Simulation summary

Formula	Symmetry	System	Theory	Remark	²⁷Al nuclear quadrupole coupling constant (NQCC) [MHz]	Asymmetry parameter η	Site spin magnetisation (Voronoi-cell integration) [electrons]	PAW-sphere s spin population of the atom [electrons]	l = 1 component of the spin population in the atom's PAW sphere [electrons]	d-projected spin magnetization within the atom's PAW sphere [electrons]
α-Al2O3	R-3c	interstitial Au, charge 0, spin 1/2, about C1 symmetry, nucleus: Al with 5 O at 1.77 to 2.10 Å, 2.41 Å from the atom with the most spin	hybrid DFT (HSE06)	this charge is never the stable one	-6.81	0.71	0.044	0.009	0.010	0.004
wurtzite AlN	P63mc	Be on Al's site next to Y on Al's site, charge 0, spin 1/2, about C1 symmetry, nucleus: Al with 4 N at 1.84 to 1.94 Å, 1.94 Å from the atom with the most spin	hybrid DFT (HSE06)	-	7.95	0.89	0.000	-0.002	-0.005	0.003